First-principles data

Within vdW-DF2, iodine-site tellurium (TeI) (1-fold site) in RbC₂N₂I₃ (Pmmn, no. 59) (1 in 12) is found to have a total spin moment m_s of the cell of 1.012 Bohr magnetons and a largest on-site spin moment of 0.322 Bohr magnetons. Within r²SCAN, FeGaGe (Fddd) is found to have a V/N of 14 Å³ per atom. Within LDA, a neutral Te vacancy in Cs2TeCl4I2 (I4/mmm) (36-atom cell, from the pure elements) (remark: doubtful: it includes the strain energy of another functional's geometry) is found to have a defect formation enthalpy ΔH_f of 4.8 eV. Within PET-OMAD-S (machine-learned potential), Mg₈ScPt₆ (R-3, no. 148) is found to have a V/N of 18 Å³ per atom. Zinc-site nickel (NiZn) in lithium niobate-type ZnGeO₃ (1 in 8) was studied in r²SCAN, where its theoretical largest E_g near the Fermi energy equals 1.843 eV and its theoretical HOMO-LUMO energy gap ΔE_HL equals 1.843 eV. YTiF₆ (Fm-3m, no. 225) was studied in PBEsol, where its c44 equals 11.91 GPa, its largest on-site spin moment equals 0.750 Bohr magnetons and its Poisson's ratio (Voigt–Reuss–Hill average) equals 0.331. MgTi₄Rh₅ (110) (P4/mmm, no. 123) (6.6 Å film) was studied in r2SCAN+SOC (remark: doubtful: it includes the strain energy of another functional's geometry), where its surface energy per unit area equals 1.7 J/m². Within r²SCAN, a neutral O vacancy in MnO (R-3m) (under -3.6% of biaxial strain in the (0001) plane, 28-atom cell) is found to have a total spin moment m_s of the cell of 0.000 Bohr magnetons and a largest on-site spin moment of 4.430 Bohr magnetons. Within r2SCAN+SOC, the (110) surface of Hf3SiC (Cmcm) (13.0 Å film) (remark: doubtful: it includes the strain energy of another functional's geometry) is found to have a surface energy per unit area of 2.6 J/m². HfIn₇Bi₈ (Imm2, no. 44) (middle pair) was studied in PBEsol, where its DOS near E_F (about ±0.4 eV) equals 0.444 states/eV per atom. The neutral zinc vacancy (VZn) (site 2 of 6) in Zn₆S₅Se (Pm, no. 6) (24-atom cell, from the pure elements) was studied in PET-OMat-S (machine-learned potential), where its defect formation enthalpy ΔH_f equals 3.7 eV. Within optPBE-vdW, Pd4AuSn (C2/m) (remark: doubtful: it includes the strain energy of another functional's geometry) is found to have an E_form of -0.3 eV/atom.